Simulation summary

IrCu2 [P-3m1]; CHGNet 0.3.0 (machine-learned potential); lowest optical phonon at the zone centre (negative if imaginary) 72.15 cm⁻¹
monoclinic AlGa3O6 [Cm, No. 8]; PBE+D3(BJ); hole mass (harmonic mean over directions) 3.419 m_e
LiGaBr4 [Cmmm]; PBE+D3(BJ); energy of formation -1.18 eV per atom
rhombohedral AlGaP2 [R3m, No. 160]; DFT (PBEsol); lattice constant a 3.857 Å; lattice constant c 37.78 Å; density 3.247 g/cm³; mean distance to the nearest neighbour 2.360 Å; shortest distance from Ga to its first shell of neighbours 2.353 Å; longest distance from Ga to its first shell of neighbours 2.361 Å
tetragonal ZrHfPb2O6 [I4/m, No. 87]; DFT (PBE) (remark: doubtful: it includes the strain energy of another functional's geometry); energy of formation -2.50 eV per atom
tetragonal Cu2Ca3O4Cl2 [I4/mmm, No. 139]; DFT-LDA; volume 13.5 Å³ per atom
orthorhombic Ti2PbSrO6 [Pmm2, No. 25], [010] axis strained uniaxially by +2.4%; DFT (PBE); longest distance from Ti to its first shell of neighbours 2.058 Å; mean transverse strain -2.070 %
Mn3Co3Sn2 [P4mm]; DFT (PBEsol) (remark: not the ground state); net moment 1.35 μB per atom